DFT results

| formula | symmetry | case | theory | remark | result |
|---|---|---|---|---|---|
| monoclinic Sr2PtZn(010) surface | P21/m | 6.6 Å thick | SevenNet-0 (machine-learned potential) | - | γ_surf 0.5 J/m^2 |
| triclinic Sn5SiGe6 | P1 | Va_Sn^{0} (next to 1 Ge and 3 Sn), 24-atom cell, chemical potentials of the pure elements | r2SCAN meta-GGA | doubtful: it includes the strain energy of another functional's geometry | E_form 1.6 eV |
| orthorhombic Cd5Sn3S8 | Pmm2 | - | PET-OMat-S (machine-learned potential) | - | Debye temperature from elastic constants 233.3 K |
| monoclinic Al2Te2ClI | Cm | Va_Te^{0} (site 2 of 2), 36-atom cell, chemical potentials of the pure elements | HSE06+D3(BJ) | doubtful: it includes the strain energy of another functional's geometry | E_form 3.0 eV |
| SrIn2I4 | C2/m | (100) surface, 6.1 Å film | mBEEF | - | VBM depth below vacuum 6.1 eV |
| orthorhombic Pt3Ni4 | Immm | - | DFT (PBEsol) | without LO-TO splitting | maximum zone-center phonon frequency (no LO-TO splitting) 249 cm^-1 |
| A15 Mo3Si | Pm-3n | Fe_Si, 1-in-8 replacement | r2SCAN+rVV10 | - | substitutional energy 1.7 eV |
| tetragonal V2S | P4/nmm | S_V^{0} (14-fold site), supercell size: 24 atoms | PBEsol+DMFT | - | largest lasting magnetic moment of any d shell in the paramagnetic regime 0.293 Bohr magnetons; max. instantaneous d moment 1.890 Bohr magnetons |